When one CH4 molecule on free-standing graphene with a six-atom hole (one ring) whose 6 rim atoms are replaced by N is calculated with HSE06-D3(BJ) on r²SCAN+rVV10 geometries (remark: r2SCAN+rVV10 missed its lab check on the few such cases measured; the molecule can also react with the sheet; partly strain, at r2SCAN+rVV10's lattice constant), the energy relative to the free gas (at the transition state for passing through) is 1.17 eV and the barrier to pass through the sheet from its physisorption well is 1.35 eV. We ran HSE06 on interstitial O in amorphous InGaZnO4 of low density (5.53 g/cm³) (at a site where it rests at charge 0 as a peroxide ion, with O bonded to Ga at 1.91 Å, Zn at 2.02 Å, and O bonded to Zn at 1.90 Å, In at 2.20 Å) (remark: a learned potential made the glass; not checked against measurements, and a related check on crystals missed; the RPA puts such levels lower in energy; one site in one model) and found that its transition level below conduction band (0/-2) is 1.22 eV. When the W(110) slab with a single Sb-for-W substitution at 4.4 Å depth is calculated with r²SCAN+rVV10 on rescaled rev-vdW-DF2 geometries (remark: the same calculation in rev-vdW-DF2 missed its lab check on pure metals), the substitution energy (Sb taken from gaseous SbH3 minus 3/2 H2, W returned to solid W) is 0.76 eV. We ran LAK on r²SCAN geometries on an O atom (bonded to 1 In and 2 Ga; 2.66 Å from the defect) at an O vacancy (charge 0; the missing O was bonded to 4 Ga; nearest metals Ga at 1.3 Å, Ga at 1.6 Å, Ga at 2.3 Å, Ga at 2.3 Å and Ga at 3.4 Å) in a-InGaO (In:Ga = 1:5) (remark: such values missed their lab check; a learned potential made the glass) and found that its quadrupole coupling C_Q of ¹⁷O is -4.69 MHz. When the W(CO)₆ adsorption complex on clean Co(0001) (non-dissociative adsorption, θ = 1.19 nm⁻²) is calculated with r²SCAN+rVV10 (remark: at best metastable, as a reacted form is lower in r2SCAN+rVV10), the shortest bond from adsorbate W to surface Co is 2.72 Å, the shortest bond from adsorbate C to surface Co is 1.83 Å, the shortest bond from adsorbate O to surface Co is 2.18 Å, the largest change in W-C bond length on adsorption is 0.228 Å and the largest change in C-O bond length on adsorption is 0.064 Å. We ran transition-state theory on HSE06-D3(BJ)//r²SCAN+rVV10 on the reaction Hf(NEtMe)4 → HfC12H32N4(H)* (in which the surface's O-H bond parts, with what it took from the surface in brackets; Hf(NEtMe)4 = tetrakis(ethylmethylamido)hafnium) at a full inhibitor layer of butanethiol (bound by BuSH + OH* → C4H9S* + H2O; 3.3 per nm²), less one molecule per cell, on amorphous HfO₂ surface bearing 6.7 OH groups per nm² (surface cell area 1.19 nm², p = 10 Pa) (remark: not checked against measurements; from a constrained structure, not a true saddle; one patch of a glass that a learned potential made; with estimated vibrations) and found that its log10 of the rate constant of the reaction from the adsorbed state in s⁻¹ (250 °C) is 8.2. We ran r²SCAN+rVV10 on tetragonal (P42/nmc) Hf0.5Zr0.5O2 with Gd on 12.5% of the cation sites, Ge on 6.25% of the cation sites and compensating vacancies on 3.12% of the O sites (stress-free, one quasi-random Hf13Zr13Gd4Ge2O62 cell) and found that its effective coordination number of Gd is 7.4, its mean bond length of Gd is 2.339 Å, its effective coordination number of Hf is 6.7, its mean bond length of Hf is 2.140 Å, its effective coordination number of Zr is 6.5 and its mean bond length of Zr is 2.145 Å. We ran ωB97M-V/C-PCM//B3LYP-D4 on the aqueous cleavage of the Si-N bond of Si(NH2)3-NHSi(OH)3 (a cluster model of silicon nitride) by HF2⁻ (3 further explicit waters, etchant at 1 mol/L, associative path) (remark: this method missed its lab check) and found that its Gibbs energy of the third intermediate relative to the separated reactants (adduct, 25 °C) is -1.5 kJ/mol, its Gibbs energy of the fourth transition state relative to the separated reactants (Si-N breaks, 25 °C) is 2.2 kJ/mol and its Gibbs energy of the product complex relative to the separated reactants (25 °C) is -50.0 kJ/mol. When the initial uptake of pentakis(dimethylamido)tantalum with no inhibitor on clean Mo(110) surface versus an a-SiO₂ surface with 4.1 OH groups per nm² (precursor pressure of 10 Pa) is calculated with transition-state theory on optB88-vdW//r²SCAN+rVV10 (no better than guessing on published processes) (remark: r2SCAN+rVV10 missed its lab check on sticking probabilities; first steps on ideal surfaces, not a film's selectivity; one patch of a glass that a learned potential made; the slab has a lower form; this approach missed its lab check on selectivity; uptake on Mo(110) may be too high), the log10 of the uptake rate on Mo(110) over that on SiO2 (150 °C) is 0.0, the log10 of the uptake rate on Mo(110) over that on SiO2 (250 °C) is 0.0 and the log10 of the uptake rate on Mo(110) over that on SiO2 (350 °C) is 0.0. When polar orthorhombic HfO₂ (space group 29) with cation-site In at 12.5% and compensating O vacancies on 3.12% of the O sublattice (fully relaxed, one Hf₂₈In₄O₆₂ SQS, uniform switching through the tetragonal P4_2/nmc structure) is calculated with HSE06 on r²SCAN+rVV10 geometries (remark: not checked against measurements; the tetragonal structure is no minimum here, so the path may pass by others), the switching barrier is 62.7 meV per formula unit. When Sr_Zn at the 180° domain wall parallel to (213̄0) in hexagonal wurtzite ZnO (IDB* domain wall, kink-to-kink distance 2½ cells, step carried by the kinks already present, charge state q = 0, planar defect density of 1 per 89 Å² of wall) is calculated with r²SCAN+rVV10, the shortest bond of Sr (at its best place at the wall) is 2.31 Å, the Bader charge of Sr (at its best place at the wall) is 1.55 e, the shortest bond of Sr (in its preferred domain) is 2.31 Å and the Bader charge of Sr (in its preferred domain) is 1.55 e. When an O atom (bonded to 3 Ga; 2.83 Å from the defect) at an O vacancy (charge 0; the missing O was bonded to 3 Ga; nearest metals Ga at 1.6 Å, Ga at 1.6 Å, Ga at 2.3 Å, Ga at 3.3 Å and Ga at 3.7 Å) in a-GaZnO (Ga:Zn = 5:1) is calculated with r2SCAN (remark: such values missed their lab check; a learned potential made the glass), the quadrupole coupling C_Q of ¹⁷O is 5.53 MHz and the field-gradient asymmetry η is 0.33. When gaseous GeCl2(NH3)⁻ (doublet, in loosely held pieces, anion of: amminedichlorogermanium) is calculated with ωB97X-D3(BJ), the shortest Ge-Cl distance is 2.317 Å and the Ge-N distance is 3.827 Å. We ran HSE06 on r²SCAN geometries on a Zn atom (neighbours O at 1.90, 1.92 and 1.98 Å; H at 1.72 Å; nearest metal Ga at 2.85 Å; 1.72 Å from the defect) at interstitial H (charge 0; as H on metal; nearest metals Zn at 1.6 Å, Zn at 1.7 Å, Zn at 2.6 Å, Zn at 2.7 Å and Ga at 3.3 Å) in a-GaZnO (Ga:Zn = 1:5) (remark: a learned potential made the glass; the structure isn't a minimum in HSE06; the isotropic part lacks core polarization; this form is never the stable one in HSE06) and found that its isotropic ⁶⁷Zn hyperfine coupling is -50.0 MHz, its principal ⁶⁷Zn hyperfine value (smallest in size) is -39.9 MHz, its principal ⁶⁷Zn hyperfine value (middle in size) is -48.8 MHz and its principal ⁶⁷Zn hyperfine value (largest in size) is -61.5 MHz. When CH4 adsorbed on α-cristobalite SiO2(101) with 2.4 OSiMe3 and 2.4 OH per nm² (coverage 0.61 per nm², intact) is calculated with RPA@PBEsol//r²SCAN+rVV10 (remark: not checked against measurements; one of several forms of this termination), the adsorption energy (negative if bound) is -0.13 eV. We ran r²SCAN+rVV10//rev-vdW-DF2 on the decomposition of surface-bound CH₂CHCH₂ to surface-bound CH₂CHCH and hydrogen adatom on Mo(110) (remark: the same calculation in rev-vdW-DF2 missed its lab check) and found that its activation barrier from the adsorbed reactant is 0.58 eV.